With DFT-PBEsol, we obtain for Mn2Ir5Rh5 (Pmma) (2 + 2 superlattice) a mean nearest-neighbour (NN) distance of iridium for a coordination number of 12 of 2.672 Å.